First-principles data

CH3CH2CH adsorbed on Al-terminated RuAl(100)
functional: rev-vdW-DF2
Bader net charge Q_ads: -1.40 e
ΔWF on adsorption, 1.07 nm² per adsorbate: 0.39 eV
highest adsorbate normal-mode frequency (harmonic approximation): 2988 cm-1

CoCp(CO)2 adsorbed on Si-terminated CoSi2(111)
functional: optB88-vdW//rev-vdW-DF2
remark: the same calculation in rev-vdW-DF2 missed its lab check on binding energies
adsorption free energy in the harmonic approximation at 200 °C and 10 Pa: 0.11 eV
adsorption free energy in the harmonic approximation at 300 °C and 10 Pa: 0.40 eV
adsorption free energy in the harmonic approximation at 400 °C and 10 Pa: 0.69 eV

fcc Cu(111) / bcc Mo(110) junction, lower crystal first, 11:9 ratio of surface cells, max. strain 1%, 5° between close-packed directions of adjacent crystals
functional: PBEsol + Landauer transport
remark: the same calculation in r2SCAN missed its lab check; an idealized interface
resistance-area product: 1.35 fΩ m²
mean electron reflection probability for incidence from the lower Cu: 59.2 %
average reflection probability R for electrons incident from the upper Mo side: 63.0 %
areal Landauer conductance: 0.4534 ×10¹⁵ S/m²

B and La co-doped wurtzite AlN (8.33% and 8.33% of cation sites, respectively), unstressed, disorder represented by a single Al40B4La4N48 quasirandom cell
functional: r2SCAN meta-GGA
remark: the same calculation in r2SCAN+rVV10 missed its lab check
electromechanical coupling coefficient k_t²: 7.6 %

Si–O bond scission by the OH⁻ ion in water for the SiH(OH)2–OSiH3 cluster model of hydrogen silsesquioxane (HSQ), 3 added explicit waters, c(etchant) = 1 mol/L, along the associative path
functional: ωB97M-V/C-PCM//B3LYP-D4
remark: this method missed its lab check; the change with temperature is unreliable
log10 of the per-bond transition state theory rate in s⁻¹ at 80 °C in 1 M etchant: 6.4

isolated slab of 8 cation layers cleaved from bulk α-Al2O3 (corundum, R-3c) along the (01-12) plane, H2O adsorbed on both surfaces at 3 per 24 Å² each, indexed to lattice parameters 4.8, 4.8 and 13.0 Å
functional: r2SCAN+rVV10
remark: not checked against measurements
relative energy (bulk R-3c corundum plus free H2O at 0 K taken as zero): -128.5 meV per cation

gas-phase dissociation NiH(dmap)⁻ → NiH⁻ + dmap, dmap: 1-dimethylamino-2-propoxo
functional: ωB97M-V//ωB97X-D3(BJ)
remark: not checked against measurements; a ground state's spin is unsure
0 K dissociation energy: 4.12 eV

parallel bilayer of SnSe2 on HfSe2 midway between AbC AbC and AbC BcA stacking, stacking listed bottom to top, anions in uppercase, layers strained to a common in-plane lattice constant
functional: HSE06-D3(BJ) on r2SCAN+rVV10 geometries
remark: not checked against measurements
potential step (top vacuum minus bottom vacuum): -24.7 mV

SiClCH3* ⟶ SiCH3* + Cl* at the Si-terminated (011) facet of IrSi (lattice constants b < a < c)
functional: r2SCAN+rVV10//rev-vdW-DF2
remark: not checked against measurements
ΔE_rxn (species adsorbed separately): -0.02 eV

amorphous InGaZnO4 (cooled at 270 K/ps), O atom (bonded to 1 In, 2 Ga and 1 Zn at 1.95 to 2.23 Å), defect-free, quenched sample 4
functional: r2SCAN meta-GGA
remark: such values missed their lab check; a learned potential made the glass
NQCC C_Q for ¹⁷O: -1.45 MHz
quadrupole asymmetry parameter η: 0.80

amorphous HfO2 with 6.7 OH per 100 Å² of surface, reaction O-H* + Hf(NMe2)4 → O-Hf(NMe2)3* + HNMe2 (Hf(NMe2)4 = tetrakis(dimethylamido)hafnium) at a full inhibitor layer of benzenethiol (bound by PhSH + OH* → C6H5S* + H2O; 4.2 per nm²), cell footprint 1.19 nm², gas pressure set to 10 Pa
functional: transition-state theory on ωB97M-V//r2SCAN+rVV10
remark: not checked against measurements; from a constrained structure, not a true saddle; one patch of a glass that a learned potential made; with estimated vibrations
log10 of the surface reaction rate constant relative to the adsorbed state, k in s⁻¹, T = 250 °C: -17.5

bare W(110), reaction Hf(NMe2)4 → C8H23HfN4* + H* (by C-H scission; Hf(NMe2)4 = tetrakis(dimethylamido)hafnium) at a full inhibitor layer of 2,2,6,6-tetramethyl-3,5-heptanedione (enol) (bound by Hthd → C11H19O2* + ½ H2; 1.3 per nm²), 1.48 nm² cell, gas at 10 Pa
functional: transition-state theory on optB88-vdW//r2SCAN+rVV10
remark: not checked against measurements; with estimated vibrations
Arrhenius activation energy Ea with the adsorbed state as initial state, T = 250 °C: 0.95 eV
log10 of the surface reaction rate constant relative to the adsorbed state, k in s⁻¹, T = 250 °C: -0.6
log10 γ (γ = reaction probability per collision) at 250 °C: -10.3

4H-SiC in P63mc, Sb on C's site, 4H polytype, hexagonal (h) C site, charge +1, no free-carrier scattering, averaged over directions
functional: PBEsol (partly with r2SCAN force constants) + T-matrix and Boltzmann transport
remark: the same calculation in r2SCAN missed its lab check on dopants that give free carriers; the defect's scattering is probably a little low; from a small supercell, whose images affect the defect strongly
kL (300 K, defect conc. 1e17 cm⁻³): 418 W/m·K
lattice thermal conductivity at 300 K for a defect concentration of 1 × 10¹⁸ cm⁻³: 380 W/m·K
phonon thermal conductivity at 300 K and a defect density of 1 × 10¹⁹ cm⁻³: 286 W/m·K
κ_latt(300 K) at a defect concentration of 1×10²⁰ cm⁻³: 138 W/m·K

H2O adsorbed on Ni-terminated δ-Ni2Si(100) (axes b < a < c)
functional: rev-vdW-DF2
shortest interfacial O–Ni bond, adsorbate O to surface Ni: 2.08 Å
maximum O-H bond length within the adsorbate: 0.98 Å

hexagonal La2O3 in #164, interstitial Pt atom (Pt_i)
functional: r2SCAN with HSE06 band edges
remark: a lower state may be missing; an unsure finite-size correction
zero-phonon line for electron capture in charge state +4: 3.53 eV
relaxation energy E_rel (electron capture, initial charge +4): 1.63 eV
average phonon energy ⟨ħω⟩ for electron trapping at a defect of charge +4: 55 meV
lower-bound estimate of the Huang–Rhys parameter S for electron trapping in charge state +4: 29.9
classical electron capture barrier for charge state +4: 0.55 eV
spectral width of the emission at T = 300 K (e⁻ capture, initial q = +4): 0.79 eV

wurtzite GaN, (0001) film at 0% biaxial strain, uniform polarization reversal through the layered hexagonal structure
functional: GGA-PBEsol
c-axis spontaneous polarization, half the polarization change on switching: 133.6 μC/cm2

gas-phase dissociation AlMe3(py) → AlMe3 + pyridine, py: pyridine
functional: r2SCAN-D4//ωB97X-D3(BJ)
remark: not checked against measurements
bond dissociation energy (BDE) at 0 K: 1.13 eV

Fe on Hf's site in free-standing monolayer 1T-HfS2
functional: dielectric-dependent range-separated hybrid r2SCAN
remark: such values missed their lab check
(−/2−) level relative to the valence band maximum: 2.43 eV
(−/2−) level's depth below the conduction band minimum: 0.63 eV
vacuum-aligned ε(-1/-2): -5.07 eV

As-doped 3C-SiC (F-43m) with 6.25% of the C sites substituted (3.0×10²¹ cm⁻³), neutral dopants in a periodic supercell, undoped r2SCAN lattice parameters, without SOC
functional: LAK on r2SCAN geometries
remark: not checked against measurements
shift of the lowest split CBM level upon doping: -0.979 eV
unfolding weight of the lowest-energy CBM sublevel: 32 %
doping-induced shift of the second-lowest level of the split conduction band edge: 0.049 eV
unfolding weight of the second CBM sublevel in order of increasing energy: 66 %

one W atom on free-standing single-layer h-BN with a tetravacancy (one N and its three neighbours) having 6 H-terminated rim atoms, one H each
functional: r2SCAN+rVV10
remark: not checked against measurements; assumes that the spin changes freely
cross-layer diffusion barrier starting at the landing site: 1.23 eV

Si(100)-(2×1), with one H on each dimer atom, butanethiol adsorbed, 1.18 nm² cell
functional: r2SCAN+rVV10
change in the cell's dipole moment on adsorption (positive if its positive end points outward): 0.20 e Å
ZPE correction to the adsorption energy: 0.02 eV
entropy change on adsorption (harmonic approximation, 250 °C, 1 bar): -162 J/(mol K)

(Y, Sc)-codoped Hf0.5Zr0.5O2 in the antipolar Pbca structure (3.12% and 3.12% cation substitution, respectively, with compensating vacancies at 1.56% of O sites), unstressed, disorder represented by a single Hf15Zr15YScO63 quasirandom cell
functional: r2SCAN+rVV10
effective coordination number (ECN) of Sc: 5.9
average first-shell bond length of Sc: 2.119 Å
effective coordination number (ECN) of O: 3.4
average first-shell bond length of O: 2.139 Å

YCoGe2 in #63, r²SCAN geometry, c < a < b setting
functional: LAK
average Fermi velocity: 6.04 ×10⁵ m/s

β-Si3N4(0001) with NH2 at 6.0 × 10¹⁴ cm⁻² and NH at 6.0 × 10¹⁴ cm⁻², reaction N-H* + SiMe3(NHSiMe3) → N-SiMe2(NHSiMe3)* + CH4 (first ligand exchange), simulation cell of area 1.50 nm²
functional: HSE06-D3(BJ)//r2SCAN+rVV10
remark: not checked against measurements
adsorption energy prior to reaction (negative values indicate binding): -0.71 eV
reaction energy from separated reactants to separated products: -1.41 eV
ΔE_rxn from separated reactants to products still adsorbed on the surface: -1.62 eV
energy of desorption of the volatile reaction product: 0.21 eV

amorphous Ta2O5 with 4.7 OH per 100 Å² of surface, full inhibitor layer of butanethiol (bound by BuSH + OH* → C4H9S* + H2O), 1.27 nm² slab cell, inhibitor loading 3.1 molecules/nm²
functional: rev-vdW-DF2//r2SCAN+rVV10
remark: r2SCAN+rVV10 missed its lab check on layers' densities and losses; one patch of a glass that a learned potential made; the full layer is unfavourable at 200 °C and 100 Pa; the slab has a lower form
mean reaction energy, ΔE_rxn, per molecule: -0.04 eV
adsorption reaction energy of the weakest-bound molecule in the layer (negative = exothermic): -0.16 eV

Mo (bcc) grain boundary (Σ3, twist, (110) plane) with Mn solute, solute at the Mo site with the most free volume, 1 atom per 0.84 nm²
functional: r2SCAN meta-GGA
remark: this method missed its lab check
segregation energy ΔE_seg from a bulk Mo substitutional site (negative if bound): 0.02 eV

amorphous SiO2 with 4.1 OH per nm², carrying the product of O-H* + MoO2Br2 → O-MoO2Br* + HBr, reaction MoO2Br* + H2 → MoHO2* + HBr, 1.45 nm² cell, gas at 10 Pa
functional: transition-state theory on ωB97M-V//r2SCAN+rVV10
remark: not checked against measurements; no saddle was found; one patch of a glass that a learned potential made; the reference surface relaxed to a lower form; the slab has a lower form
log10 γ (γ = reaction probability per collision) at 250 °C: -13.0

an O vacancy in amorphous In-Zn oxide (In:Zn = 1:1), mean over 3 sites with 3 In + 1 Zn around the O site, Fermi level at the conduction band minimum, against ½O2
functional: HSE06 hybrid DFT
remark: a learned potential made the glass; not checked against measurements; some of its traps are shallow in r2SCAN, and may ionise in a larger cell
energy of formation for charge state 0: 3.07 eV

interstitial O2 in amorphous In-Ga-O (In:Ga = 1:2), total charge 0, triplet O2 configuration, both O atoms without bonds to metal atoms
functional: r2SCAN meta-GGA
remark: a learned potential made the glass
distance between the two bonded oxygen atoms: 1.213 Å
highest local vibrational mode frequency of the defect (harmonic, frozen host): 1532 cm-1
Bader charge averaged over those O atoms: -0.07 e

wurtzite AlN, Sb at the Al position (SbAl), BTE-RTA at 300 K, neutral defect density of 1e20 cm^-3
functional: r2SCAN + T-matrix and Boltzmann transport
remark: this method missed its lab check
50% accumulation frequency of the lattice thermal conductivity: 6.6 THz
phonon mean free path at 50% cumulative thermal conductivity: 48 nm

pair of neutral H and Mo atoms in vacuum, CM-frame energies, classical scattering off the repulsive wall of the lowest electronic state found
functional: scalar-relativistic LDA
remark: not checked against measurements
momentum transfer cross-section σmt at a collision energy of 100 eV: 1.09 Å²
momentum transfer cross-section σmt at a collision energy of 300 eV: 0.511 Å²
momentum transfer cross-section σmt at a collision energy of 1000 eV: 0.172 Å²
momentum transfer cross-section σmt at a collision energy of 3000 eV: 0.0543 Å²

random bcc W0.5Ta0.5 alloy
functional: r2SCAN meta-GGA
unit cell parameter a: 3.228 Å
⟨d(Ta-Ta)⟩: 2.824 Å
mean first-neighbor Ta-W distance: 2.796 Å
⟨d(W-W)⟩: 2.769 Å